First-principles data

[DFT-PBEsol] GaAl4 (C2/m), (001) surface, 12.1 Å film: mean NN distance = 2.743 Å, film thickness measured between the outermost atomic centers = 10.68 Å, minimum atomic pair distance r_min = 2.708 Å
[DFT-PBE] hexagonal Hf2S(10-10) slab (P63/mmc), thickness t = 8.8 Å: mean NN distance = 2.575 Å, film thickness measured between the outermost atomic centers = 7.561 Å, minimum atomic pair distance r_min = 2.526 Å
[DFT-PBEsol] CoFe, (010) film, about 10 Å thick ({110} on the underlying cubic axes), with Ru for the outermost Fe: mean NN distance = 2.401 Å, z_max − z_min of the atomic positions = 8.250 Å, distance from a substituent to the closest unsubstituted atom of the slab = 2.417 Å
[PBE+D3(BJ)] rhombohedral ordered InSe0.5S0.5 (R3m), 2D form, N = 2 layers: mean NN distance = 2.598 Å, z_max − z_min of the atomic positions = 13.47 Å, average layer-to-layer distance = 8.188 Å